Calculated properties

[LAK on r²SCAN geometries] amorphous Ga-Zn-O with Ga:Zn = 5:1, Ga atom (neighbours O at 1.83, 1.84 and 1.93 Å; H at 1.55 Å; nearest metal Zn at 2.97 Å; 1.55 Å from the defect) at an O vacancy holding one H (charge -1; as H on metal; the missing O was bonded to 3 Ga; nearest metals Ga at 1.6 Å, Ga at 2.1 Å, Ga at 2.2 Å, Zn at 3.2 Å and Ga at 3.6 Å) (remark: such values missed their lab check; a learned potential made the glass; metals trap two of the electrons): quadrupole coupling C_Q of ⁷¹Ga = -21.3 MHz, field-gradient asymmetry η = 0.87
[LAK on r²SCAN geometries] 3C-SiC crystal (F-43m) with 1.5×10²¹ beryllium atoms per cubic centimeter incorporated on 3.12% of its silicon sites, without spin-orbit coupling, r2SCAN cell size and shape kept as before doping, periodically spaced neutral dopants, local point group 3m (remark: not checked against measurements; another form is close in energy, and other methods may prefer it): Fermi level below the valence band edge (undoped host with as many holes in rigid bands) = 0.163 eV, density of states at the Fermi level (undoped host with as many holes in rigid bands) = 1.3e+22 per eV per cm³
[DFT-HSE06] hafnon (hafnium silicate), B incorporated on the Si sublattice neighboring the H interstitial, charge -1, spin 1/2, about C1 symmetry, nucleus: O with 1 B at 1.44 Å and 2 Hf at 2.12 to 2.26 Å, 1.44 Å from the atom with the most spin (remark: this charge is never the stable one): principal ¹⁷O hyperfine value (smallest in size) = -33.0 MHz, principal ¹⁷O hyperfine value (middle in size) = -33.5 MHz, principal ¹⁷O hyperfine value (largest in size) = -52.2 MHz, core-polarization part of the isotropic ¹⁷O hyperfine coupling = 3.49 MHz
[DFT-PBEsol] Ru(0001) covered by a quarter monolayer of hcp-hollow O in a (2×2) structure, band of the antisymmetric deformation of CH3 bonded to Ru (mixed with the antisymmetric deformation of CH3 bonded to In; 2 modes per cell) at the reacting site after the step InMe3 → InMe2* + Me*, computational cell 1.0 nm² in area (remark: such values missed their lab check in r2SCAN+rVV10; another conformer than in r2SCAN+rVV10; the product may have lower forms): harmonic wavenumber (intensity-weighted mean) = 1359 cm-1
[RPBE//rev-vdW-DF2] reaction 1/2 [ScCl3]2(g) + 5/4 SiH3Cl(g) → ScSi(s) + 1/4 SiHCl3(g) + 7/2 HCl(g) (remark: this method missed its lab check, putting depositions too far uphill): electronic reaction energy = 3.88 eV, reaction free energy with each gas at 1 bar (200 °C) = 2.78 eV, reaction free energy with each gas at 1 bar (300 °C) = 2.56 eV, reaction free energy with each gas at 1 bar (400 °C) = 2.34 eV
[r²SCAN on HSE06 geometries] alpha-Al2O3 (R-3c), Ca on Al's site next to Si on Al's site, charge -1, spin 1/2, about C1 symmetry, nucleus: O with 3 Al at 1.79 to 1.93 Å, 2.29 Å from the atom with the most spin (remark: this charge is never the stable one): quadrupole coupling eQVzz/h of ¹⁷O = 2.33 MHz, net spin on the atom (in its Voronoi cell) = 0.107 electrons
[DFT-PBEsol] amorphous InGaZnO4 surface with 6.9 OH groups per nm², band of the bend of OH bonded to Ga and In (the highest in wavenumber of 3 such; one mode per cell) at the reacting site after the step O-H* + O-AlCl2* → (O)2AlCl* + HCl (earlier: AlCl3 monomer binds at O-H and loses Cl as HCl), computational cell 1.2 nm² in area (remark: not checked against measurements; one small patch, and a learned potential made the glass; other bonds also changed, which the equation doesn't show; the product may have lower forms; rough, from few k-points): infrared intensity (per cell, summed over both in-plane directions) = 160 km/mol
[harmonic transition-state theory on RPBE//rev-vdW-DF2] the reaction Co(CH2CHCH2)(CO)3* → Co(CH2CHCH2)(CO)2* + CO* on Co/Si-terminated CoSi(100) precovered with 20.5 Co per nm², 1.56 nm² cell (remark: may include the slab's own magnetism; an adsorbed state may be short-lived; it may split as it lands; the barrier may be far too high, as the top wasn't joined to the reactant; no saddle, as the path falls straight to the products; may be too fast, as any rise to the separated fragments isn't counted): log10 of the forward rate constant in s⁻¹ (200 °C) = 11.1, log10 of the forward rate constant in s⁻¹ (300 °C) = 11.5, log10 of the forward rate constant in s⁻¹ (400 °C) = 11.8
[DFT-r2SCAN] wurtzite gallium nitride, Mn incorporated on the Ga sublattice neighboring the Be interstitial, charge +2, Cs symmetry, local vibrational mode: the 7th highest of 7, in a phonon gap (remark: its lab check passed, but had no case like this): isotope shift of the harmonic wavenumber (¹⁵N in place of ¹⁴N at an N 1.64 Å from the defect's Be) = -7.0 cm-1
[PBEsol ΔSCF on r²SCAN+rVV10 geometries] clean (010)-oriented NiSi surface (Pnma convention, b shorter than a and c), Nb atom (in Cl3Nb; bonded to 3 Cl, and to 4 Si and 4 Ni of the surface) of reacted NbCl5 (split into Cl3Nb (on Ni and Si), Cl (on Si) and Cl (on Ni and Si)), 0.89 nm⁻² coverage (remark: its lab check passed, but had no case like this; the thin slab distorts; the surface is metastable, as it has a lower form; its calibration, in a metal, may not carry over; other products may be lower; less sure for a transition metal in a compound): core-level Nb 3d5/2 binding energy (from the Fermi level, calibrated to one measured line) = 203.43 eV
[DFT-r2SCAN] amorphous In-Ga-O with In:Ga = 1:1, O atom (bonded to 1 In and 2 Ga; 2.74 Å from the defect) at interstitial H (charge -1; as a hydroxyl; nearest metals Ga at 2.3 Å, Ga at 2.5 Å, In at 2.6 Å, Ga at 2.6 Å and In at 2.9 Å) (remark: such values missed their lab check; a learned potential made the glass; metals trap two of the electrons, and in HSE06 such forms are almost never as stable as charge +1; includes a lasting rearrangement of the glass): quadrupole coupling C_Q of ¹⁷O = 6.00 MHz, field-gradient asymmetry η = 0.47
[LAK on r²SCAN geometries] a-In–Ga–Zn–O with cation ratio In:Ga:Zn = 1:2:1, Ga atom (bonded to 4 O; 2.90 Å from the defect) at interstitial H (charge -1; as a hydroxyl; nearest metals Ga at 2.4 Å, Ga at 2.4 Å, In at 2.8 Å, Ga at 2.9 Å and Ga at 3.0 Å) (remark: such values missed their lab check; a learned potential made the glass; it may ionize in a larger cell; metals trap two of the electrons, and in HSE06 such forms are almost never as stable as charge +1; includes a lasting rearrangement of the glass): quadrupole coupling C_Q of ⁷¹Ga = 21.4 MHz
[r²SCAN with semicore states] amorphous In-Ga-O with In:Ga = 3:1, In atom (bonded to 5 O at 2.07 to 2.25 Å), quenched structure 7, no defects (remark: such values missed their lab check, which had only other elements; a learned potential made the glass; the sign means little, as η is near 1): quadrupole coupling C_Q of ¹¹⁵In = 217 MHz
[rev-vdW-DF2] surface reaction cyclo[CH2CH2CH2CH2CH](ads) → cyclo[CH2CH2CH2CHCH](ads) + H(ads) on RuAl(110) with mixed Al/Ru termination (remark: not checked against measurements): reaction energy (each species adsorbed separately) = -0.45 eV
[B3LYP-D4/C-PCM] first intermediate of Si-N bond cleavage by H2F3⁻ in the silicon nitride cluster model Si(OH)F2-NHSiH3 in aqueous solution, 3 further explicit waters, etchant at 1 mol/L, associative path; at this point: adduct: Si-N distance (bond to the leaving group) = 1.719 Å
[r²SCAN with half a core hole] amorphous In-Zn-O with In:Zn = 1:5, O atom (of a hydroxyl; neighbours Zn at 2.01 Å (which has 4 O), Zn at 2.10 Å (4 O), In at 2.15 Å (5 O); H at 0.997 Å; 1.0 Å from the defect) at interstitial H (charge +1; as a hydroxyl; nearest metals Zn at 2.4 Å, Zn at 2.4 Å, Zn at 2.5 Å, Zn at 2.6 Å and Zn at 2.7 Å) (remark: such values missed their lab check; a learned potential made the glass; includes a lasting rearrangement of the glass): shift of the onset of the O K-edge absorption (relative to the same atom without the defect) = 2.13 eV, shift of the centroid of the O K-edge absorption (relative to the same atom without the defect) = 1.78 eV
[DFT-HSE06] wurtzite aluminum nitride (P63mc, hexagonal), Os incorporated on the Al sublattice, charge +2, spin 1/2, about Cs symmetry, nucleus: Al with 4 N at 1.85 to 1.97 Å, 3.15 Å from the atom with the most spin, mean of 2 alike (remark: the isotropic part lacks core polarization): principal ²⁷Al hyperfine value (smallest in size) = 10.4 MHz, principal ²⁷Al hyperfine value (middle in size) = 10.8 MHz, principal ²⁷Al hyperfine value (largest in size) = 17.2 MHz
[RPBE] one adsorbed silver atom at a step with a triangular microfacet (B type) on the (0001) surface of titanium (remark: the same calculation in r2SCAN+rVV10 missed its lab check on barriers): hopping barrier on the upper terrace = 0.050 eV, hopping barrier along the step's foot = 0.160 eV, barrier for descending the step by a hop, from its upper edge = 0.558 eV, Ehrlich-Schwoebel barrier by a hop (descent saddle less terrace saddle) = 0.500 eV, barrier for descending the step by exchange, from its upper edge = 0.503 eV, Ehrlich-Schwoebel barrier by exchange (descent saddle less terrace saddle) = 0.444 eV
[rev-vdW-DF2] CH4 adsorbed on Al-terminated Al3Ti(110) precovered with 8.6 CH3 per nm², 1.4 nm² cell (remark: this method missed its lab check on clean surfaces; the surface itself rearranges; the layer rearranges into a lower form than its reference; an adsorbed state may be short-lived; the layer has a lower arrangement that the search missed; the layer is metastable): adsorption energy (negative if bound) = -0.14 eV, change in adsorption energy from the clean surface (positive if weaker) = -0.01 eV
[DD-PBE0 on HSE06 geometries] rutile SnO2 (P42/mnm), Pt on Sn's site, charge +1, spin 1/2, about D2h symmetry, nucleus: Pt with 6 O at 1.94 to 2.00 Å, part of the defect and with the most spin (remark: transition-metal guests' couplings missed their lab check; much of the isotropic part may be the PAW potential's error; the orbital term is left out, and may be large): isotropic ¹⁹⁵Pt hyperfine coupling a = -571 MHz
[DD-PBE0 on HSE06 geometries] cubic gallium arsenide, Pt interstitial, charge +1, spin 1/2, about C1 symmetry, nucleus: As with 1 Pt at 2.36 Å and 3 Ga at 2.44 to 2.75 Å, with the most spin: quadrupole coupling eQVzz/h of ⁷⁵As = 68.6 MHz, net spin on the atom (in its Voronoi cell) = 0.360 electrons
[DFT-r2SCAN] Ni3Si (Pm-3m), V on Ni's site, rich limits set by the pure elements or spontaneous vacancies, ignoring other compounds (remark: not checked against measurements): solution energy (Ni-rich, V from bulk V) = 0.46 eV, solution energy (Si-rich, V from bulk V) = -0.12 eV
[DFT-r2SCAN] amorphous In-Ga-Zn oxide (In:Ga:Zn = 4:1:1), Zn atom (with a share of the trapped electrons; neighbours O at 1.98, 2.04 and 2.05 Å; nearest metal Ga at 2.44 Å; 3.76 Å from the defect) at interstitial H (charge -1; as a hydroxyl; nearest metals Zn at 2.4 Å, In at 2.7 Å, In at 3.1 Å, Ga at 3.1 Å and Ga at 3.2 Å) (remark: a learned potential made the glass; it may ionize in a larger cell; metals trap two of the electrons, and in HSE06 such forms are almost never as stable as charge +1; includes a lasting rearrangement of the glass): gain of s electrons in the atom's sphere (relative to the same atom without the defect) = 0.08
[r²SCAN on HSE06 geometries] h-BN (P63/mmc), B on N's site next to Mg on B's site, at the measured lattice, charge +2, spin 1/2, about Cs symmetry, nucleus: Mg with 3 N at 2.15 to 2.18 Å and 1 B at 2.28 Å, part of the defect, 2.28 Å from the atom with the most spin: net spin on the atom (in its Voronoi cell) = 0.065 electrons